compound; symmetry; method; remark; PbTe–PbS mixing energy (Fm-3m endmembers as reference) [meV per atom]
Pb4Te3S; Pm-3m; MACE-MPA-0 (machine-learned potential); doubtful: the cell and its end members may not have kept one structure; 52.34
Pb4TeS3; Pm-3m, cubic; PW91; doubtful: the cell and its end members may not have kept one structure; 69.15